Simulation summary

PBEsol on HSE06 geometries gives the Si_{Al}–Si_{Al} complex in theta-Al2O3 (charge -1, spin 1/2, on the Al site with 4 O at a mean 1.77 Å and the Al site with 6 O at a mean 1.93 Å, about Cs symmetry, nucleus: Al with 6 O at 1.84 to 1.98 Å, 3.23 Å from the atom with the most spin, mean of 2 alike) (remark: this charge is never the stable one; the isotropic part lacks core polarization) an isotropic ²⁷Al hyperfine coupling a of 50.2 MHz and an axial ²⁷Al hyperfine coupling b (A∥ = a + 2b) of 2.65 MHz.
DFT-HSE06 predicts that a Cd_{Al} center in wurtzite AlN (charge +1, spin 1, about C1 symmetry, nucleus: Al with 4 N at 1.87 to 1.89 Å, 1.89 Å from the atom with the most spin, the higher in isotropic coupling's size of 2 such) (remark: the isotropic part lacks core polarization) has an isotropic ²⁷Al hyperfine coupling a of -14.5 MHz and an axial ²⁷Al hyperfine coupling b (A∥ = a + 2b) of 0.69 MHz.